Calculated properties

1. bare m-HfO2(-111) surface, F atom (bonded to C, and to Hf of the surface) of intact adsorbed CHF3, surface coverage 0.76 nm⁻²: PBEsol ΔSCF on r2SCAN+rVV10 geometries (remark: its lab check passed, but had no case like this) F 1s binding energy (referenced to the vacuum level of the adsorbate-free surface, calibrated to one measured line) 693.73 eV